Computed values

Cd3SSeTe in No. 8 by Stillinger-Weber (force field) -> bulk modulus 51 GPa
MgVGe in P4/nmm by HSEsol -> bulk modulus 104 GPa
LaCo2PtAl2 in Cccm by r2SCAN -> bulk modulus 140 GPa
CaTeO$_{4}$ in P2/c by PBEsol -> bulk modulus 102 GPa
MgSc$_{2}$HfO$_{6}$ in R-3 by MACE-MPA-0 (machine-learned potential) -> bulk modulus 111 GPa
Ge in P43212 by PET-OMAD-S (machine-learned potential) -> bulk modulus 55 GPa [measured: bulk modulus 76 GPa (Ge-III, st12, pressure derivative fixed at 5, compression)]
Na$_{2}$ZrF$_{6}$ in P-31m by vdW-DF3-opt2 -> bulk modulus 46 GPa
chalcopyrite-type BeSiP$_{2}$ by PBEsol -> bulk modulus 98 GPa
LuBiO$_{4}$ in C2/c by PBEsol -> bulk modulus 144 GPa
Ba2MgAu in P4/mmm by PBEsol -> bulk modulus 25 GPa
SnSbSe$_{3}$ in R-3 by SevenNet-0+D3(BJ) (machine-learned potential) (remark: doubtful: it relaxed to a cell whose proportions differ from the given one's by over 8%) -> bulk modulus 36 GPa
Ge$_{3}$C in R3m by GFN1-xTB (tight binding) -> bulk modulus 93 GPa
BeCu$_{2}$SnSeS$_{3}$ in P1 by SevenNet-0 (machine-learned potential) -> bulk modulus 70 GPa
Hf$_{2}$Ti$_{2}$Al$_{3}$ in P6/mmm by HSE06 -> bulk modulus 123 GPa
LiAlC in F-43m by WC -> bulk modulus 132 GPa
MgRuGa in Pmmm by SevenNet-l3i5 (machine-learned potential) -> bulk modulus 94 GPa